Simulation summary

| Crystal | Space group | Case | Method | Remark | Result |
|---|---|---|---|---|---|
| (111) face of bare nickel | - | ordered monolayer of the phosphonic acid C12H11O3P (R-PO(OH)2 → RPO3H* + ½ H2, R = biphenyl-4-yl), packing density 4.81 molecules/nm², 2 per supercell | optB88-vdW on rev-vdW-DF2 geometries | not checked against measurements; uncertain by about 0.2 μB | spin moment of the ferromagnetic slab after coating minus that before 0.1 μB per molecule |
| short-circuited capacitor of tetragonal P4mm KNbO$_{3}$(001) with Rh-terminated RhAl(001) electrodes | - | 16 cation planes thick, ending in NbO2 below and KO above, CsCl-type RhAl strained to fit the film, abrupt single-domain model, polarized toward the top interface, reached by spontaneous reversal from the opposite polarity | PBEsol on r²SCAN+rVV10 geometries | not checked against measurements; the electrode is strained by up to 5.6%; sensitive to the k-mesh; carriers spilled into the film in r2SCAN+rVV10, so barriers and fields reflect a pinned band edge, not the interface | internal electric field along the film normal (positive along the polarization) -0.5 MV/cm |
| gaseous Si(iBu)Cl3 | - | name: trichloro(isobutyl)silane | binary-encounter-Bethe (BEB) theory on G0W0 levels//ωB97X-D3(BJ) | not checked against measurements | electron-impact ionisation rate coefficient for Maxwellian electrons at kT = 2 eV 3.5e-16 m³/s; electron-impact ionisation rate coefficient for Maxwellian electrons at kT = 3 eV 3.7e-15 m³/s; electron-impact ionisation rate coefficient for Maxwellian electrons at kT = 5 eV 2.8e-14 m³/s; electron-impact ionisation rate coefficient for Maxwellian electrons at kT = 10 eV 1.6e-13 m³/s |
| SiH$_{4}$ adsorbed on Si-terminated PtSi(011) (axes b < a < c) carrying 5.1 preadsorbed F per nm² | - | simulation cell of 1.58 nm² in the surface plane | r²SCAN+rVV10//rev-vdW-DF2 | the same calculation in rev-vdW-DF2 missed its lab check on clean surfaces; it may split as it lands | chemisorption or physisorption energy (negative if bound) -0.30 eV; ΔE$_{ads}$ relative to the clean surface (positive = weaker adsorption) -0.06 eV |
| cubic C (carbon) | Fd-3m, #227 | substitutional bismuth, charge 0, 1 unpaired e⁻, defect conc. 1E20/cm³ | HSE06 (partly with r²SCAN force constants) + T-matrix and Boltzmann transport | the same calculation in r2SCAN missed its lab check; leaves out scattering by the defect's spin or reorientation; from a small supercell, whose images affect the defect strongly | 200 K lattice thermal conductivity 389 W/(m·K); 400 K lattice thermal conductivity 397 W/(m·K); 600 K lattice thermal conductivity 384 W/(m·K) |
| amorphous In-Ga-Zn oxide (In:Ga:Zn = 2:3:1) | - | O atom (neighbours Ga at 1.87 Å (which has 4 O), Ga at 1.93 Å (4 O), Ga at 1.94 Å (5 O); 2.69 Å from the defect) at an O vacancy (charge +2; the missing O was bonded to 1 In, 2 Ga and 1 Zn; nearest metals Zn at 2.2 Å, Ga at 2.3 Å, Ga at 2.3 Å, In at 2.5 Å and Ga at 3.3 Å) | HSE06 on r²SCAN geometries | such values missed their lab check; a learned potential made the glass; includes a lasting rearrangement of the glass | oxygen-17 quadrupolar coupling C_Q 5.47 MHz; electric-field-gradient (EFG) asymmetry η 0.59 |
| CH$_{3}$OH on Al-terminated NiAl(100) | - | - | detailed balance with unit sticking on RPBE//rev-vdW-DF2 | the same calculation in rev-vdW-DF2 missed its lab check on binding energies | log10(k$_{d}$/s⁻¹) for desorption at 200 °C 11.3; log10(k$_{d}$/s⁻¹) for desorption at 300 °C 12.1; log10(k$_{d}$/s⁻¹) for desorption at 400 °C 12.6 |
| the reaction SiH* → H* + Si* on Co/Si-terminated CoSi2(110) | - | - | optB88-vdW//rev-vdW-DF2 | not checked against measurements | reaction energy for separately adsorbed reactants and products 0.27 eV |
| H_i in a-In-Si-O (In:Si = 14:1) | - | 152-atom cell, configuration 3, Fermi energy at the conduction band edge, ½H$_{2}$ reference | r2SCAN | a learned potential made the glass; the activation energy is too high, to judge by measurements on In-Ga-Zn oxides | sum of the lowest formation energy and the long-range migration barrier, charge +1 -0.36 eV |
| short-circuited Pt(111)/wurtzite Al$_{0.67}$Sc$_{0.33}$N(0001)/Pt(111) capacitor | - | 8 cation planes thick, ordered alloy with zigzag chains of the rarer cation, fcc Pt strained to fit the film, single domain, with 1/3 O added for each outermost cation at its top interface, polarized toward the top interface | r²SCAN+rVV10 | the same calculation in HSE06 missed its lab check; an interface reacted | electron barrier height for polarization directed away from the interface 1.66 eV; E$_{C}$ − E$_{F}$ at the interface that the polarisation points towards 0.93 eV; Φ$_{p}$ (P pointing away from the interface) 1.39 eV; p-type Schottky barrier with polarisation pointing towards the interface 2.12 eV |
| interstitial carbon just below the Si/Ti-terminated (210) surface of TiSi | - | axes b < c < a, 1.0 C atoms/nm², most stable site 2.15 to 4.3 Å deep | rev-vdW-DF2 | this method missed its lab check on pure metals | E$_{abs}$(C) relative to gas-phase CH$_{4}$ minus 2 H$_{2}$ (negative = energetically favorable) 2.22 eV; E − E(C on surface) 0.09 eV |
| gas-phase dissociation Ru(CO)(tBu-dad) → Ru(CO) + tBu-dad | - | tBu-dad: 1,4-di-tert-butyl-1,4-diazabutadiene | PBE0-D3(BJ)//ωB97X-D3(BJ) | not checked against measurements; a ground state's spin is unsure | BDE at 0 K 2.76 eV |
| amorphous In-Ga mixed oxide with a molar In-to-Ga ratio of 1:2 | - | In atom (bonded to 7 O; to 6 O without the defect; 3.79 Å from the defect) at an O vacancy holding one H (charge -1; as H on metal; the missing O was bonded to 1 In and 2 Ga; nearest metals Ga at 1.6 Å, In at 1.7 Å, Ga at 2.1 Å, Ga at 3.2 Å and Ga at 3.8 Å) | LAK on r²SCAN geometries | such values missed their lab check, which had only other elements; a learned potential made the glass; metals trap two of the electrons, and in HSE06 such forms are almost never as stable as charge +1 | ¹¹⁵In nuclear quadrupole coupling constant (C_Q) 232 MHz |
| Ir(CH$_{2}$CHCH$_{2}$)$_{3}$* → Ir(CH$_{2}$CHCH$_{2}$)$_{2}$* + CH$_{2}$CHCH$_{2}$* on Ir(211) with 2.2 CH$_{2}$CHCH$_{2}$/nm² preadsorbed | - | simulation cell of 1.82 nm² in the surface plane | optB88-vdW//rev-vdW-DF2 | the same calculation in rev-vdW-DF2 missed its lab check on clean surfaces' barriers | activation barrier relative to the adsorbed reactant 0.19 eV; transition-state level on the energy profile, with the gas-phase reactant as zero -2.30 eV; ΔΔE_TS (covered − clean, each vs. gas phase) 2.83 eV |
| amorphous 2:1:1 indium-gallium-zinc oxide | - | In atom (neighbours O at 2.12, 2.18, 2.21 and 2.31 Å; H at 1.74 Å; nearest metal Ga at 3.02 Å; 1.74 Å from the defect) at an O vacancy with one H 2.1 Å away (charge -1; as H on metal; the missing O was bonded to 2 In and 1 Ga; the metals nearest to the vacant site are Ga at 1.5 Å, In at 1.7 Å, In at 2.3 Å, Ga at 3.8 Å and In at 3.9 Å) | r2SCAN | such values missed their lab check, which had only other elements; a learned potential made the glass; metals trap two of the electrons, and in HSE06 such forms are almost never as stable as charge +1 | ¹¹⁵In nuclear quadrupole coupling constant (C_Q) -398 MHz; electric-field-gradient (EFG) asymmetry η 0.32 |
| Mg_6 on clean GaAs(110) | - | lowest-lying isomer found, unreacted with the support | r²SCAN+rVV10 | this method missed its lab check; the flat form isn't level | per-atom dissociation energy of the supported cluster into isolated adatoms 0.08 eV; energy required to detach a single atom from the cluster onto the bare surface as an isolated adatom 0.00 eV; formation energy per atom relative to the bulk metal 0.10 eV; mean adsorption energy per atom relative to free atoms (positive = exothermic) 1.71 eV; fragmentation energy, N → 3 + 3 atoms, both fragments adsorbed 0.44 eV |